Computed values

Calculations on TiSn2Se6 (C2/m) (on the lattice of HfSn2Se6) with r2SCAN (remark: doubtful: the gap is so narrow that the bands may be crossed or inverted) yield a calculated smallest direct gap of 0.372 eV.
With evGW0@PBEsol, we obtain for Ga2Ca3O6 (I4/mmm, #139) a calculated smallest direct gap of 4.488 eV.
With HSE06, we obtain for Mg2YbSb2 (P-3m1, #164) a calculated smallest direct gap of 1.886 eV.
Calculations on SnZrSSe3 (Cm, #8) with HSE06+D3(BJ) yield a calculated smallest direct gap of 1.612 eV.
With r2SCAN, we obtain for PdNa2F6 (P-3m1, #164) a calculated smallest direct gap of 2.432 eV.
With LDA, we obtain for Al2PAs (P3m1, #156) a calculated smallest direct gap of 1.837 eV.
With LDA, we obtain for PdP2 (palladium diphosphide) (C2/c, #15) a calculated smallest direct gap of 0.624 eV.
Calculations on Hg3CdMgS5 (R3m, #160) with HSE06 yield a calculated smallest direct gap of 1.109 eV.
With PBEsol, we obtain for SrSc2O4 (strontium scandate) (Fd-3m, #227) (on the lattice of CaSc2O4) a calculated smallest direct gap of 4.059 eV.
Calculations on GaInO3 (R3c, #161) (+1.5% biaxial strain in the (0001) plane, other dimensions held) with LDA yield a calculated smallest direct gap of 1.480 eV. Measurements on unstrained GaInO3 (β-Ga2O3 type, C2/m) find a band gap of 3.3 eV (approximate).
Calculations on SnAs2O6F2 (P-3m1, #164) with PBEsol yield a calculated smallest direct gap of 1.998 eV.
Calculations on CdAg2GeSe3Te (Cm, #8) with HSEsol yield a calculated smallest direct gap of 0.660 eV and a harmonic mean of the directional hole effective masses of 0.209 m_0.